Simulation summary

Task: estimate the r²SCAN+rVV10 result for a single cobalt impurity atom in Eu3InO (Pm-3m) (remark: it replaces In; with a chemical potential of -1.59 eV for the replaced atom).
Answer: heat of solution with respect to the pure elemental solute 0.73 eV